Simulation summary

Q: What does r2SCAN+rVV10 give for Na2UNp2Se6 (C2/m)?
A: The effective mass of electrons along the crystallographic b axis is 0.85 m_0, the electron effective mass along the a axis is 1.5 m_0 and the effective mass of electrons along the ab-plane normal is 30 m_0.

Task: estimate the r²SCAN result for Al10Si2O19 (Pm).
Answer: effective mass of electrons along the crystallographic b axis 0.42 m_0, electron effective mass along the a axis 0.67 m_0 and electron effective mass along c 1.4 m_0